First-principles data

Task: estimate the MACE-MPA-0 (machine-learned potential) result for δ-titanium(III) nitride ((111) biaxial strain, ε = -1.2%).
Answer: energy relative to the unstrained cell 3.986 meV/atom and mean in-plane stress, positive in tension -5.660 GPa